Pt2YMgP2 (No. 194), Lu(Y), 1 in 6 by r²SCAN+SOC -> density of states within about 0.4 eV of the Fermi level 0.329 states/eV per atom
V4TaSi (No. 65) by r2SCAN meta-GGA -> density 8.154 g/cm³, mean distance to the nearest neighbour 2.598 Å, lattice constant a 4.201 Å, lattice constant b 12.49 Å, lattice constant c 3.204 Å, mean distance from V to its 8 nearest neighbours 2.629 Å
Al5Ag3 (No. 156), Zn(Ag) (site 2 of 6), 16.7% Zn by MS-PBEl -> density of states within about 0.4 eV of the Fermi level 0.353 states/eV per atom
Ru3Sc3Ge2Si (No. 189), Si(Ru)[0], 27-atom cell, from the pure elements by r2SCAN meta-GGA -> defect formation energy 2.0 eV
In3ZnAg3 (No. 194), (0001) slab, 6.7 Å film by HSE06 hybrid DFT -> work function 4.1 eV
MgLaNi2Si2 (P-3m1), neutral La vacancy, 24-atom cell by DFT (PBEsol) -> density of states within about 0.4 eV of the Fermi level 0.568 states/eV per atom
Zr2Sr2Sb2OF2 (No. 139), (100) slab, 4.3 Å film by HSE06 hybrid DFT -> computed smallest direct gap 0.363 eV
Ge2Si (P1) by r2SCAN meta-GGA -> lattice constant a 3.937 Å, lattice constant b 6.503 Å, lattice constant c 10.40 Å
potassium sulfhydrate (KHS) (No. 63), Sb(S), 1 in 8 by HSE06 hybrid DFT -> computed widest gap near the Fermi level 1.712 eV, computed gap between filled and empty levels 1.120 eV, net spin moment of the cell 1 μB, largest spin moment on one atom 0.521 μB
Ca2Ga2O5 (Ima2) by r2SCAN meta-GGA -> computed widest gap near the Fermi level 3.002 eV, computed gap between filled and empty levels 3.002 eV
Sb4SeTe5 (No. 44), (100) slab, 8.7 Å film by DFT (PBEsol) -> density of states within about 0.2 eV of the Fermi level 0.377 states/eV per atom
Nb3Ta4 (No. 166) by r2SCAN meta-GGA -> energy of formation 0.0 eV per atom
AgLaCa2F8 (No. 139) by r2SCAN meta-GGA -> lattice constant a 5.569 Å, lattice constant c 11.31 Å
Zr6GeBi2 (P-62m), (10-10) surface, 6.6 Å film by HSE06 hybrid DFT -> work function 3.6 eV
CsHSe (No. 11), (010) slab, 11.1 Å film by r2SCAN meta-GGA -> electron affinity 1.2 eV
CaMg2Hf9N3 (P-3m1) by AM05 -> density of states within about 0.4 eV of the Fermi level 0.611 states/eV per atom
In3Pd13 (No. 38), V(Pd)[0] (site 4 of 7), 32-atom cell by r²SCAN+D3(BJ)-ATM -> density of states within about 0.4 eV of the Fermi level 0.742 states/eV per atom
PtCo4Rh2 (No. 160), (11-20) slab, 6.5 Å film by r2SCAN meta-GGA -> work function 4.5 eV
Cs2AsBr5 (No. 107) by mTASK -> computed widest gap near the Fermi level 3.688 eV, computed gap between filled and empty levels 3.688 eV
Ga5ZnAg6 (No. 12), (010) slab, 8.7 Å film by DFT-LDA -> density of states within about 0.2 eV of the Fermi level 0.355 states/eV per atom
Hf3S2SeTe3 (Cm), sheet, 2 layers by HSE06+D3(BJ) (remark: doubtful) -> ionization potential 5.0 eV
Rh8Nb (No. 139) by DFT (PBEsol) -> lowest optical phonon at the zone centre (negative if imaginary) 140.6 cm⁻¹
RhZr4Ge (No. 97), Sn(Ge), 1 in 4 by r2SCAN meta-GGA -> density of states within about 0.4 eV of the Fermi level 0.953 states/eV per atom
NbTaTi2C4 (No. 139), V(C)[0] (next to 1 Nb, 1 Ta and 4 Ti), 32-atom cell, from the pure elements by r²SCAN-L (remark: doubtful: it includes the strain energy of another functional's geometry) -> defect formation energy 1.0 eV
Ir2SbAsS2 (No. 4) by HSE06 hybrid DFT -> density 10.35 g/cm³, mean distance to the nearest neighbour 2.386 Å, lattice constant a 5.913 Å, lattice constant b 5.914 Å, lattice constant c 5.922 Å, β of the conventional cell 91.19 °
LiNaTe (No. 189), Bi(Te) (next to 6 Li and 3 Na), 11.1% Bi by HSE06 hybrid DFT -> computed gap between filled and empty levels 0.000 eV
Al2Ge2O7 (No. 11), Sb(Ge) (site 1 of 2), 1 in 8 by DFT (PBEsol) -> net spin moment of the cell 0.967 μB, largest spin moment on one atom 0.180 μB
AuY2Si2 (No. 127), (100) slab, 10.2 Å film by BLYP -> work function 2.8 eV
CaPd4Bi2 (P42/mnm) by MACE-MPA-0 (machine-learned potential) -> elastic constant C11 72.02 GPa, elastic constant C12 80.82 GPa, elastic constant C13 79.44 GPa, elastic constant C33 136.5 GPa, elastic constant C44 27.47 GPa
InMg2SbO6 (No. 146), Bi(Sb), 25% Bi by HSE06 hybrid DFT -> computed widest gap near the Fermi level 3.583 eV, computed gap between filled and empty levels 3.583 eV
Ba2SrS3, (100) film, about 11 Å thick ({110} on the underlying cubic axes) by HISS -> computed smallest direct gap 3.009 eV
Ga6Te2Se3S (No. 8), 2D slab, 2 layers by r²SCAN+D3(BJ) -> mean electron mass 0.30 electron masses